Calculated properties

1. clean Cu(111) + 4.6 Cl/nm², recoil ejection of CuCl from the surface, kick along the outward normal to the group CuCl as a whole with ligands that it shared with its neighbours, which has 9 Cu-Cu and 2 Cl-Cu bonds to the surface and whose Cu lies 1.82 Å below the highest atom, 0.66 nm² cell at 0 K, one trajectory after a recoil of 5.135 eV: r2SCAN molecular dynamics kinetic energy of CuCl along the surface normal at t = 16.71 fs 4.54 eV, kinetic energy of CuCl along the surface normal at t = 34.4 fs 3.73 eV, kinetic energy of CuCl along the surface normal at t = 56.17 fs 2.80 eV, kinetic energy of CuCl along the surface normal at t = 79.01 fs 2.01 eV, kinetic energy of CuCl along the surface normal at t = 106.93 fs 1.30 eV, kinetic energy of CuCl along the surface normal at t = 142.66 fs 0.79 eV